Computed values

Q: What does transition-state theory on HSE06-D3(BJ)//r2SCAN+rVV10 give for the reaction SiH3CH3(g) → SiH2CH3* + H* (dissociative adsorption) at the two atoms of one dimer (bare Si and bare Si) on clean strained Si(001)-(2×1), ε_∥ = +3.0% (2.51 nm² cell) (remark: r2SCAN+rVV10 missed its lab check on barriers)?
A: The log rate (base 10, s⁻¹ per free site) with the gas at 1 Torr as the initial state, at 400 °C is 4.7, the log rate (base 10, s⁻¹ per free site) with the gas at 1 Torr as the initial state, at 600 °C is 4.1, the log rate (base 10, s⁻¹ per free site) with the gas at 1 Torr as the initial state, at 800 °C is 3.7, the log rate (base 10, s⁻¹ per free site) with the gas at 1 Torr as the initial state, at 1000 °C is 3.5, the log10 of the surface reaction rate constant in s⁻¹, starting from the adsorbed state, at 400 °C is 10.4 and the log10 of the surface reaction rate constant in s⁻¹, starting from the adsorbed state, at 600 °C is 10.8.